DFT results

r²SCAN gives LaAc2NpO8 [P2/m] an electric field gradient Vzz at La of -20.1 ×10²¹ V/m², a La-site field-gradient asymmetry parameter of 0.05, an absolute value of eQV_zz/h at the lanthanum nucleus of 99.9 MHz, a frequency of the uppermost La NQR line of 21.4 MHz, an electric field gradient Vzz at Ac of 26.5 ×10²¹ V/m² and an Ac-site field-gradient asymmetry parameter of 0.81.
r²SCAN+rVV10 gives ordered AgSn0.5Si0.5Te2 [Fmm2] a me* along a of 0.15 m_e, an electron effective mass along the c axis of 0.30 m_e and a me*[010] of 0.30 m_e.
r²SCAN gives FeCo2Al4 [I4/mmm] an average Bader volume of Fe of 21.8 Å³, an average Bader volume of Co of 20.4 Å³ and an average Bader volume of Al of 7.2 Å³.
r²SCAN gives CrTi3S6 [R-3] a shear modulus of 54.6 GPa, a tensile modulus of 128 GPa, a transverse contraction ratio of 0.17, a mass density of 3.64 g cm⁻³, a modulus of hydrostatic compression of 63.0 GPa and a universal anisotropy index A^U of 0.19.